{"formula": "adsorbed Al(N(CH3)2)Cl2 on the mixed Al–Rh-terminated (110) facet of RhAl", "xc": "rev-vdW-DF2", "largest Al-Cl bond length inside the adsorbate [Å]": 2.29}